r2SCAN on r2SCAN+rVV10 geometries gives an N atom (bonded to 2 C and Si, and to Si of the surface) of intact adsorbed SiH3(NiPr2) on dehydrated a-SiO2 (strained, exposed Si sites, 1.4 free OH nm⁻²) (adsorbate coverage of 0.69 per nm²) (remark: one small patch, and a learned potential made the glass; the surface is metastable, as it has a lower form; at best metastable, as a reacted form is lower) a ground-state q_Bader(N) of -1.54 e, a Bader charge on core-ionised N, counting the hole's positive charge of -1.34 e and a change in adsorbate Bader electron population from the ground state to the core-hole state (overestimates electron transfer) of 0.15.
PBE0-D3(BJ) on r2SCAN+rVV10 geometries predicts that one Ne atom in P-doped silica glass (PSG, atomic P/Si = 1/8, Si32P4O74 supercell) (lowest-energy interstitial site of one cell, centre 2.96 Å from the nearest pristine host atom, shortest contact with the host Ne···O 2.97 Å) (remark: not checked against measurements; the glass is a bond-switching model) has an E(host + dissolved gas) − E(host) − E(free gas) of -0.07 eV.
r2SCAN+rVV10 gives SiMe3(NHSiMe3) adsorbed on Si(100)-(2×1), with one H on each dimer atom (associative (non-dissociative) adsorption at 0.85 nm⁻²) (remark: not checked against measurements) a ΔE_ads (negative means binding) of -0.48 eV.
HSE06-D3(BJ)//r2SCAN+rVV10 gives a full inhibitor layer of trimethoxy(propyl)silane (bound by Si(nPr)(OMe)3 + H* → SiC5H13O2* + CH4O) on a-HfO2 (6.7 OH/nm²) (inhibitor coverage 2.5 nm⁻² (molecules), 1.19 nm² cell) (remark: r2SCAN+rVV10 missed its lab check on layers' densities and losses; one patch of a glass that a learned potential made) a mean ΔE_rxn per molecule of -1.01 eV and a reaction energy for refilling the vacancy left by the most weakly bound molecule of -0.63 eV.